{"compound": "RuAl", "space_group": "Pm-3m", "system": "step along [011] on the Al-ended (100) surface, unreconstructed, one layer high, from the vicinal (5 -1 1) surface with terraces 10.5 Å wide, second lowest-energy edge termination in PBEsol at midway chemical potentials, whose least coordinated atom is Al with 4 neighbours, with 1 more Al atom per period than the crystal and its terraces would have, for the Al atom with 11 neighbours within 3.09 Å", "method": "GGA-PBEsol", "outward displacement from the bulk site (normal to the vicinal surface) [Å]": -0.11, "mean change in its bond lengths from the bulk [%]": -2.0}
{"compound": "ruthenium metal", "space_group": "P6_3/mmc", "system": "step along [-12-10] (that of faces tilted towards (0001)) on the (10-11) surface, 10-fold coordinated Ru atom (cutoff 3.15 Å) on the unreconstructed (10-12) vicinal surface, monolayer-high steps, 6.0 Å wide terraces with closely spaced top two planes, PBEsol minimum-energy edge termination with 7-fold coordinated Ru as its least coordinated atom", "method": "GGA-PBEsol", "outward displacement from the bulk site (normal to the vicinal surface) [Å]": 0.01, "mean change in its bond lengths from the bulk [%]": -0.6, "centre of its occupied d states (relative to the Fermi level) [eV]": -2.94}